Calculated properties

Formula & Space group & Method & Remark & Bulk elastic modulus [GPa] \\
\hline
Zn3Ge & Pm-3m & DFT (PBEsol) & - & 79 \\
KBrCl2 & R-3m, #166 & DFT (r2SCAN) & - & 15 \\
Ti2PdB2 & Cmmm, #65 & DFT (PBEsol) & - & 216 \\
BaPtGa & P-6m2, #187 & PET-MAD-S 1.6 (machine-learned potential) & - & 61 \\
Ti3Ni2Au3 & P-62m, #189 & DFT (PBEsol) & - & 172 \\
Cs2PuBr6 & P-3m1 & DFT (PBEsol) & - & 12 \\
KNaBaSn & F-43m, #216 & DFT (PBEsol) & - & 19 \\
Cr3MnSn2 & P4mm, #99 & hybrid DFT (HSE06) & - & 197 \\
Li2CdZnAs2 & R3m & DFT-LDA & - & 61 \\
BaPt3 & R-3m, #166 & DFT (PBEsol) & - & 87 \\
CaLaPdAu & F-43m & hybrid DFT (HSE06) & - & 63 \\
ZrAuCuZn & F-43m, #216 & PET-OMat-S (machine-learned potential) & - & 126 \\
CaHfIr2Al & I-4m2, #119 & PET-OMat-S (machine-learned potential) & - & 119 \\
BaBiSe3 & C2/m, #12 & DFT (PBEsol) & - & 29 \\
MgK2ZnF6 & Fm-3m, #225 & DFT (PBEsol) & - & 76 \\
TaSi3CGe3 & Pmm2, #25 & PET-MAD-S 1.6 (machine-learned potential) & - & 102 \\
K2AgLiTeSe & I212121 & PET-MAD-S 1.6 (machine-learned potential) & - & 25 \\
AgZrSe2 & P-3m1, #164 & PET-MAD-S 1.6 (machine-learned potential) & - & 75 \\
Ti2V3Cu & R-3m, #166 & DFT (PBEsol) & - & 165 \\
K4AuCl3 & Pm-3m, #221 & DFT-LDA & - & 22 \\
B5PAs2Sb2 & Imm2 & PET-OMat-S (machine-learned potential) & - & 117 \\
AlTlSb2 & I-42d & PET-MAD-S 1.6 (machine-learned potential) & - & 45 \\
ordered Al0.4In0.6N & Imm2, #44 & DFT (r2SCAN) & - & 166 \\
Li2BrClF8 & P-4 & DFT (PBEsol) & - & 9 \\
Al2NP & R3m & DFT-LDA & - & 117 \\
CaPtAuIn & R3m, #160 & SevenNet-l3i5 (machine-learned potential) & - & 67 \\
RbNa2P & Fm-3m, #225 & DFT (PBEsol) & - & 24 \\
Sn2GeS2Se4 & P3m1, #156 & rVV10 & - & 35 \\
Ga2I3Br & C2 & r2SCAN+D3(BJ) & doubtful: it relaxed to a cell whose proportions differ from the given one's by over 8% & 9 \\
PbHg2MgTeS3 & P1, #1 & PET-MAD-S 1.6 (machine-learned potential) & - & 32 \\
In2B2AsSb3 & P-4m2 & hybrid DFT (HSE06) & - & 71 \\
AgCuNiSnTe4 & I-4, #82 & MACE-MPA-0 (machine-learned potential) & - & 46 \\